Calculated properties

Within DFT (r2SCAN), the (100) surface of tetragonal SrTiO3 (I4/mcm) (8.2 Å film) is found to have a surface energy of 1.2 J/m².
Within SevenNet-l3i5 (machine-learned potential), the (112̄0) facet of ordered CdS₀.₅Te₀.₅ (P3m1, #156) (8.6 Å film) is found to have a surface energy of 0.1 J/m².
Within DFT (PBE), the (010) surface of Ge2N2O (Cmc21) (8.7 Å film) (remark: doubtful: it includes the strain energy of another functional's geometry) is found to have a surface energy of 1.4 J/m².
The (001) facet of MnFeGaAs (P2₁, #4) (14.1 Å film) was studied in DFT (PBEsol), where its surface energy equals 1.6 J/m².
Within DFT (PBE), the (010) surface of HfTiSi4 (Amm2) (7.2 Å film) is found to have a surface energy of 1.9 J/m².
The (010) facet of marcasite CrSb₂ (6.9 Å film) was studied in DFT (PBE) (remark: not the ground state), where its surface energy equals 0.7 J/m².
The (11-20) surface of TiNbC2 (R-3m) (6.2 Å film) was studied in PET-OMAD-S (machine-learned potential), where its surface energy equals 3.6 J/m².
The (001) surface of YNbO4 (P2/c) (7.9 Å film) was studied in SCAN (remark: doubtful: it includes the strain energy of another functional's geometry), where its surface energy equals 1.0 J/m².